When HfSnO4 (Pmma) is calculated with RPBE (remark: doubtful: it includes the strain energy of another functional's geometry), the enthalpy of formation is -2.22 eV/atom. We ran DFT (r2SCAN) on K4ZnAsP (R3m) and found that its enthalpy of formation is -0.56 eV/atom. When trigonal HfZr₃Mn₈ (No. 156) is calculated with DFT (PBEsol), the enthalpy of formation is -0.25 eV/atom. We ran DFT (r2SCAN) on monoclinic WHf₃S₅Se₃ (No. 6) (remark: doubtful: it includes the strain energy of another functional's geometry) and found that its enthalpy of formation is -1.23 eV/atom. We ran DFT (PBEsol) on HfZrO4 (I41/a) (remark: doubtful: it includes the strain energy of another functional's geometry) and found that its enthalpy of formation is -3.52 eV/atom. When rhombohedral Al₂AsSb (No. 160) is calculated with MACE-MPA-0 (machine-learned potential), the enthalpy of formation is -0.29 eV/atom. We ran DFT (PBEsol) on Ti3Nb3Al2C4 (P-3m1) (remark: doubtful: it includes the strain energy of another functional's geometry) and found that its enthalpy of formation is -0.74 eV/atom. We ran PBE+D3 on triclinic AlInP₆O₁₈ (No. 1) (remark: doubtful: it includes the strain energy of another functional's geometry) and found that its enthalpy of formation is -2.17 eV/atom.